ωB97X-D3(BJ) predicts that gaseous MoO2(NH2)(iPr-amd)⁺ (doublet, cation of: amido(N,N'-diisopropylacetamidinato)dioxomolybdenum) has a Hirshfeld ρ_spin(NH2) of 0.00 and a Hirshfeld spin population on the N,N'-diisopropylacetamidinato ligand of 0.99.